Crystal, Symmetry, System, Method, Volume [Å3/atom]
MgZn5O6, "P31m, No. 157", -, GGA-PBEsol, 11.9
SnPbSeTe, "P4/mmm, No. 123", uniaxial strain ε = -1.5% along [001], r²SCAN, 30.7
Ru2CoNiAl4, "Cmmm, No. 65", -, MACE-MPA-0 (machine-learned potential), 12.8
CuAuGa2Se4, "I-4, No. 82", -, r²SCAN, 23.2
Ca2Mg4PBi3, "Cm, No. 8", -, LDA, 26.7
Sr2ZrTiO6, I4/m, +1% uniaxial strain along [001], r²SCAN, 13.0
ordered Hf0.5Ti0.5, "Cmmm, No. 65", -, GGA-PBE, 19.9
MnFeCo2, P4mm, -1% uniaxial strain along [100], PET-OMat-S (machine-learned potential), 10.3